First-principles data

At the PBE level, Si substituting for Ga in GaAl3PAs3 (R3m) (1 in 4) (remark: doubtful: the moment doesn't fit the electron count, so bands are partly filled on this k-mesh) shows a total magnetic moment per cell of 0.552 μ_B and a maximum local spin moment of 0.045 μ_B. At the PBE level, a neutral Hf vacancy in a sheet of HfTe2 (36-atom cell, Te-rich) (remark: doubtful: it includes the strain energy of another functional's geometry) shows a ΔE_f of 1.74 eV. At the WC level, Sn_{Ge}⁰ (next to 1 Ge and 3 Sn) in hexagonal SnGe₃ (#186) (32-atom simulation cell) shows an electronic density of states near the Fermi level (within about 0.4 eV) of 0.096 states/eV per atom. At the PBE level, the tetragonal LaOCl(100) surface (12.4 Å thick layer) shows a γ_surf of 0.60 J/m2. According to PBE, the A-type Sc₂O₃(0001) surface (22.2 Å thick layer) has a calculated minimum direct band gap of 4.030 eV. When bulk Sc2O3 (Ia-3) is measured, the band gap is 6.0 eV (approximate). At the rev-vdW-DF2 level, a sheet of CuAlSe2 (Amm2) (2 layers) shows an electronic density of states near the Fermi level (within about 0.2 eV) of 0.198 states/eV per atom. According to PBEsol, the (11-20) surface of Mg2SSe (R-3m) (7.5 Å film) has a VBM depth below vacuum of 5.14 eV. At the rev-vdW-DF2 level, a sheet of CdI2-type GeI2 (P-3m1) (4 layers) shows a reciprocal of the direction-averaged inverse hole effective mass of 3.714 mₑ. At the PBE0@PBE level, a nanosheet of monoclinic LiBiCl₄ (#12) (number of layers: 2) shows a calculated minimum direct band gap of 4.779 eV. According to SCAN, a sheet of GaSe has an electron affinity of 3.90 eV. At the PBEsol level, the orthorhombic Ta₂NbGe₄Si₂(001) surface (#21) (13.4 Å thick layer) shows an electronic density of states near the Fermi level (within about 0.2 eV) of 0.682 states/eV per atom. According to PBE, the tetragonal Ru₂Al₃(001) surface (#139) (14.4 Å thick layer) (remark: doubtful) has an electronic density of states near the Fermi level (within about 0.2 eV) of 0.210 states/eV per atom.